Calculated properties

compound, system, method, remark, result
"MoO2Cl2 on the 2×1 Si(100) surface, each dimer half OH- and half H-terminated, with the OH ends all on one side of the row", "molecular adsorbate, areal density 0.85 nm⁻²", CCSD(T)-corrected RPA+rSE//r2SCAN+rVV10, "not checked against measurements; at best metastable, as a reacted form is lower in r2SCAN+rVV10", "electronic adsorption energy ΔE_ads, exothermic negative -0.97 eV"
sinoite (Si2ON2), Mg incorporated on the Si sublattice (Mg_Si), DFT-HSE06, -, "zero-phonon line energy E_ZPL for capture of an electron by the defect with charge -1 4.76 eV; Franck–Condon shift for electron capture at charge -1 1.14 eV; mean phonon energy of the q → q − 1 electron-capture transition with q = -1 96 meV; HR factor S, lower limit (e⁻ capture, charge state -1) 11.9; classical barrier height E_b for radiationless electron capture at defect charge -1 2.86 eV; peak emission energy E_em for electron capture at charge -1 (if radiative) 3.62 eV"
a-InGaZnO (In:Ga:Zn = 10:1:1), "O atom (bonded to 2 In and 1 Ga; 3.18 Å from the defect) at an O vacancy (charge +2; the missing O was bonded to 2 In, 1 Ga and 1 Zn; nearest metals Zn at 1.9 Å, In at 2.3 Å, In at 2.5 Å, Ga at 2.5 Å and Ga at 3.6 Å)", DFT-r2SCAN, such values missed their lab check; a learned potential made the glass, ¹⁷O NMR quadrupolar coupling parameter C_Q 5.28 MHz; EFG tensor asymmetry 0.31
wurtzite Al0.75Sc0.25N doped with Be on 6.25% of cation sites and charge-compensated by vacancies on 2.08% of the N sites, "fully relaxed Al33Sc12Be3N47 supercell, one special quasi-random structure", r2SCAN+rVV10, -, "ε_⊥^S (static, E ⊥ c) 9.55; low-frequency dielectric constant for E ∥ c, clamped cell 11.77"
low-density amorphous structure of InGaZnO4 at 5.53 grams per cubic centimetre, "O atom (bonded to 1 In and 2 Ga at 1.86 to 2.13 Å), melt-quench model no. 4, without defects", LAK on r2SCAN geometries, such values missed their lab check; a learned potential made the glass, ¹⁷O NMR quadrupolar coupling parameter C_Q 5.86 MHz
AlI surface species on an Al3Ti(110) slab with aluminum termination, -, rev-vdW-DF2, -, nearest surface Ti distance from adsorbate Al 2.53 Å; shortest Al(adsorbate)–Al(surface) bond length 2.90 Å; Al–I bond distance in the adsorbate 2.50 Å
amorphous Si3N4 with 4.3 NH2 and 4.3 NH per nm², "reaction [C2H3O2]* + MoCl5 → Cl* + [C2H3O2]MoCl4 at a full inhibitor layer of acetic acid (bound by AcOH + NH2* → C2H3O2* + NH3; 4.3 per nm²), less one molecule per cell,, 1.16 nm² cell, gas at 10 Pa", transition-state theory on rev-vdW-DF2//r2SCAN+rVV10, not checked against measurements; its edge-sharing tetrahedra may be unusually reactive; its electronic state is in doubt; one patch of a glass that a learned potential made; the slab has a lower form; with estimated vibrations, "base-10 logarithm of the per-site net rate in s⁻¹ at 250 °C, assuming no competing reactions -11.9; base-10 logarithm of the per-site net rate in s⁻¹ at 400 °C, assuming no competing reactions -9.7; base-10 logarithm of the per-site net rate in s⁻¹ at 550 °C, assuming no competing reactions -8.3"
"methylated amorphous SiO2 as a model for SiOCH, with 2.8 Si–CH3 nm⁻² and 1.4 OH nm⁻²", "reaction O-H* + hexyne → O-(hexyne·H)* (hexyne = 3-hexyne), 1.45 nm² periodic slab, gas held at 10 Pa", transition-state theory on ωB97M-V//r2SCAN+rVV10, r2SCAN+rVV10 missed its lab check on sticking probabilities; one patch of a glass that a learned potential made; the slab may have a lower form, "Arrhenius parameter E_a for the rate constant from the adsorbed state at 250 °C 2.07 eV; log10 of the first-order rate constant for reaction of the adsorbed species, in s⁻¹, at 250 °C -8.4; common logarithm of the rate coefficient for the reverse process (per second) at 250 °C -13.9; log10 of the reaction probability at 250 °C -18.5"